{"compound": "BiHgO2Cl", "space_group": "P21/m", "method": "r2SCAN+rVV10", "net spin moment [μ_B/atom]": 0.00}
{"compound": "CaEr3Co7Si7", "space_group": "P4/nmm", "method": "r2SCAN", "ΔHf [eV atom⁻¹]": -0.73}